1. V_O near the interface of orthorhombic HfO2 with its (100) face on amorphous Al2O3, 5.8 Å into the orthorhombic HfO2 from interface 2, at a site bonded to 3 Hf: HSE (remark: one site in one model) net spin moment (charge state +1) 1 μB, shortest distance across the vacancy, Hf-Hf (charge state +1) 3.61 Å, largest Hirshfeld spin of one atom, on Hf (charge state +1) 0.28 μB
2. interstitial Mn inside the layer in free-standing monolayer 2H-MoTe2: HSE (remark: may be a broken-symmetry spin state; such sites, shapes and spins missed their lab check) net spin moment (charge +1) 2 μB, net spin moment (charge -2) 3 μB
3. one C atom on freestanding graphene with a di-vacancy, where it lands: RPBE-D3(0) on r²SCAN+rVV10 geometries (remark: bonds of the sheet break open) net spin moment 1.83 μB
4. Al vacancy near the pseudomorphic Al0.5Ga0.5N/GaN(0001) interface, 4.1 Å into the Al0.5Ga0.5N from interface 1, the Ga face, (0001), of GaN against Al0.5Ga0.5N, at a site bonded to 4 N: HSE (remark: one site in one model; a broken-symmetry spin state) net spin moment (charge state +1) 0.00 μB, shortest distance across the vacancy, N-N (charge state +1) 3.54 Å, largest Hirshfeld spin of one atom, on N (charge state +1) 0.76 μB
5. V_O with added H near the a-Al2O3/a-SiO2 interface, 1.2 Å into the amorphous Al2O3 from interface 2: HSE (remark: one site in one model) net spin moment (charge state +1) 0.00 μB, length of the H atom's shortest bond, to Si (charge state +1) 1.463 Å, intrinsic atomic orbital (IAO) charge of the H atom (charge state +1) -0.18 e
6. substitutional As at the Si site near the interface between SiO2 and the polar faces of 4H-SiC, 2.5 Å into the amorphous SiO2 from interface 2, the C face, (000-1), of 4H-SiC against SiO2, at a site bonded to 1 C + 3 O: HSE (remark: one site in one model) net spin moment (charge state 0) 1 μB, length of the As atom's shortest bond, to O (charge state 0) 1.751 Å, intrinsic atomic orbital (IAO) charge of the As atom (charge state 0) 1.34 e, largest Hirshfeld spin of one atom, on C (charge state 0) 0.59 μB
7. a Ga vacancy with added 3 H near the interface of Si3N4 on the polar faces of Al0.25Ga0.75N, 3.2 Å into the Al0.25Ga0.75N from interface 1, the metal face, (0001), of Al0.25Ga0.75N against Si3N4: HSE (remark: one site in one model) net spin moment (charge state 0) 0.00 μB
8. O vacancy complexed with added fluorine near the interface of a HfO2 film with its Si(001) substrate, 1.1 Å into the amorphous HfO2 from interface 1, the upper (001) face of Si against HfO2: HSE (remark: one site in one model) net spin moment (charge state +1) 0.00 μB, length of the F atom's shortest bond, to Si (charge state +1) 1.719 Å, intrinsic atomic orbital (IAO) charge of the F atom (charge state +1) -0.48 e
9. H_i point defect near the interface of a-Y2O3 on a-SiO2, 2.0 Å into the amorphous SiO2 from interface 1, bonded to 1 O at charge +1, bonded to 1 Si at charge -1: HSE (remark: one site in one model) net spin moment (charge state -1) 0.00 μB, length of the H atom's shortest bond, to Si (charge state -1) 1.484 Å, intrinsic atomic orbital (IAO) charge of the H atom (charge state -1) -0.20 e
10. H interstitial near the interface between HfO2 and In-terminated InP(001), 0.5 Å into the amorphous HfO2 from interface 2, the lower cation-terminated (001) face of InP against HfO2, bonded to 1 H at charge +1, bonded to 1 Hf + 1 In at charge -1: HSE (remark: one site in one model; the defect moves or rebonds away from this site) net spin moment (charge state +1) 0.00 μB, length of the H atom's shortest bond, to H (charge state +1) 0.748 Å, intrinsic atomic orbital (IAO) charge of the H atom (charge state +1) 0.00 e
11. V_P near the Al2O3/InP(001) interface with In termination, 7.9 Å into the InP from interface 2, the lower cation-terminated (001) face of InP against Al2O3, at a site bonded to 4 In: HSE (remark: one site in one model) net spin moment (charge state +1) 0.00 μB, shortest distance across the vacancy, In-In (charge state +1) 3.25 Å
12. one H atom on free-standing monolayer 1H-WS2 with two S vacancies, one in each face and as close as they can be, at the transition state for passing through: HSE06-D3(BJ) on r²SCAN+rVV10 geometries net spin moment 1 μB, calculated gap between the filled and empty levels at Γ (in a periodic sheet of 79 atoms) 0.91 eV
13. O vacancy next to 2 substitutional N on 2 neighboring O sites, near the interface of amorphous HfO2 on amorphous SiO2, 1.2 Å into the amorphous HfO2 from interface 1: HSE (remark: one site in one model) net spin moment (charge state 0) 0.00 μB
14. single H2 molecule on suspended 1H-MoSe2 monolayer with one upper-face Se vacancy (V_Se), dissociated and chemisorbed: HSE06-D3(BJ) on r²SCAN+rVV10 geometries (remark: one such state, which may not be the lowest) net spin moment 2 μB, size of the largest atomic moment that opposes the main one (in its PAW sphere) 0.14 μB, size of the largest atomic moment (in its PAW sphere) 0.84 μB, calculated gap between the filled and empty levels at Γ (in a periodic sheet of 80 atoms) 1.37 eV
15. interstitial H near the interface of monoclinic ZrO2(001) on amorphous SiO2, 0.7 Å into the amorphous SiO2 from interface 1, bonded to 1 O at charge +1, bonded to 1 Si at charge -1: HSE (remark: one site in one model) net spin moment (charge state 0) 1 μB, intrinsic atomic orbital (IAO) charge of the H atom (charge state 0) 0.03 e, largest Hirshfeld spin of one atom, on H (charge state 0) 0.66 μB
16. Se vacancy plus one N atom near the interface of amorphous Al2O3 on monolayer WSe2, 1.6 Å into the monolayer WSe2 from interface 1: HSE06+D3(BJ) (remark: one site in one model) net spin moment (charge state +1) 0.00 μB, length of the N atom's shortest bond, to W (charge state +1) 1.973 Å, intrinsic atomic orbital (IAO) charge of the N atom (charge state +1) -0.62 e